[r2SCAN] GdCuF₆ [I4/m]: V/N = 16.3 Å3/atom
[r2SCAN] K₂MgSi [Cmcm]: V/N = 34.5 Å3/atom